DFT results

[WC] cubic SrZrO3 (space group Pm-3m), at 7.5 GPa: calculated minimum vertical band gap = 3.595 eV
[PBE] TaW2Mo2C5 (space group P3m1), at 1.5 GPa: cell parameter a = 2.937 angstrom, lattice parameter c = 14.23 angstrom, ρ_calc = 12.51 g/cc, ⟨d_NN⟩ = 2.198 angstrom, shortest C–neighbor distance in the first coordination shell = 2.175 angstrom, largest C–ligand distance in the first coordination shell = 2.268 angstrom
[SevenNet-l3i5 (machine-learned potential)] LiNbO3-type manganese metastannate, ε_biax = +1% in the (0001) plane: ΔE vs. the undeformed cell = 2.083 meV per atom, mean in-plane stress σ_∥ (positive = tensile) = 2.706 GPa
[PBEsol] α-HGaO₂ (space group Pnma), ε = +1.5% along [010], all other strain components zero: ⟨d_NN⟩ = 1.393 angstrom, shortest H–neighbor distance in the first coordination shell = 1.039 angstrom, largest H–ligand distance in the first coordination shell = 1.039 angstrom
[LDA] SrCaRu2O6 (space group Imm2): cell parameter a = 5.407 angstrom, unit cell dimension b = 7.599 angstrom, lattice parameter c = 5.473 angstrom, ρ_calc = 6.289 g/cc, ⟨d_NN⟩ = 2.028 angstrom
[TPSS] AlYO₃ (aluminum yttrium oxide) (space group P3m1), at 4.5 gigapascals: calculated minimum vertical band gap = 3.541 eV
[MACE-MPA-0 (machine-learned potential)] hexagonal close-packed lutetium (remark: without LO-TO splitting): highest-frequency Γ mode without LO–TO splitting = 71 1/cm
[PBE] nickel (space group P6₃/mmc): total magnetic moment per atom = 0.62 μB per atom; vs observed: Ni (Fm-3m): saturation moment per atom 0.616 μB (near 0 K)
[WC] TaOTe (space group Pmn2₁), at 2.5 gigapascals: D(E) averaged from about 0.2 eV below to about 0.2 eV above E_F = 0.591 states/eV per atom
[GFN1-xTB (tight binding)] ordered MoS₁.₂₅Se₀.₇₅ (space group P3m1) (remark: doubtful: it relaxed to a cell whose proportions differ from the given one's by over 8%): average volume per atom = 18.7 Å3/atom
[HSE06@PBE] CdPSe₃, ultrathin sheet, biaxial strain ε_∥ = +1%: calculated VBM–CBM gap = 2.26 eV
[PBE] ordered GaP₀.₂₅As₀.₇₅ (space group Amm2): average volume per atom = 23.0 Å3/atom